Compound & Symmetry & Method & Mg-site bond length averaged over the 4 nearest neighbours [Å] \\
\hline
ordered Mg$_{0.5}$Hg$_{0.5}$Se$_{0.25}$Te$_{0.75}$ & Cm, #8 & GGA-PBE & 2.771 \\
CoMg$_{3}$O$_{4}$ & Pm, #6 & GGA-PBEsol & 1.973 \\
ordered Hg$_{0.25}$Mg$_{0.75}$S$_{0.75}$Te$_{0.25}$ & Cm, #8 & GGA-PBEsol & 2.528 \\
PbMg$_{3}$Se$_{2}$Te$_{2}$ & Cm, #8 & GGA-PBEsol & 2.704 \\
AgMgAsS$_{3}$ & Cc, #9 & GGA-PBE & 2.489 \\
ordered Cd$_{0.5}$Mg$_{0.5}$Se & Cm, #8 & GGA-PBEsol & 2.580 \\
Mg4SSeTe2 & Pm & GGA-PBE & 2.679 \\
Mg4SSe3 & Pm & GGA-PBEsol & 2.540 \\